{"compound": "Sr₂BiCuTi₂O₉", "space_group": "Cc", "method": "DFT (r2SCAN)", "density ρ [g/cc]": 6.37, "atomisation energy per atom [eV per atom]": 5.56}